DFT results

When the F_{S} defect (site 4 of 4) in 6R-TaS2 (site fraction 1/16) is calculated with HSE06+D3(BJ), the density of states within about 0.4 eV of the Fermi energy is 0.370 states/eV per atom.
When MnFe4Co [P3m1] is calculated with MS-PBEl, the density of states within about 0.4 eV of the Fermi energy is 1.294 states/eV per atom.
We ran DFT-PBEsol on the Ag_{Ge} defect in Mn3Ge [P63/mmc] (Ag doping level: 25%) and found that its density of states within about 0.4 eV of the Fermi energy is 1.277 states/eV per atom, its near-E_F spin polarization is 41.75 %, its total spin moment m_s of the cell is 13.39 μ_B and its highest spin magnetic moment among all atomic sites is 1.456 μ_B.
When the Ag_{Pt} defect in PtPd3P [C2/m] (site fraction 1/6) is calculated with DFT-HSE06, the density of states within about 0.4 eV of the Fermi energy is 0.292 states/eV per atom.
When FeCo2 [R3m] is calculated with GAM, the density of states within about 0.4 eV of the Fermi energy is 1.006 states/eV per atom, the near-E_F spin polarization is -75.44 % and the highest spin magnetic moment among all atomic sites is 2.956 μ_B.
When B2 NiAl [Pm-3m] is calculated with BEEF-vdW, the density of states within about 0.4 eV of the Fermi energy is 0.451 states/eV per atom.
We ran DFT-r2SCAN on MnIr8 [I4/mmm] and found that its density of states within about 0.4 eV of the Fermi energy is 0.827 states/eV per atom, its near-E_F spin polarization is 3.30 % and its highest spin magnetic moment among all atomic sites is 3.373 μ_B.
We ran DFT-PBEsol on a neutral Te vacancy in Pt2Te3 [R-3c] (30-atom cell) and found that its density of states within about 0.4 eV of the Fermi energy is 0.498 states/eV per atom.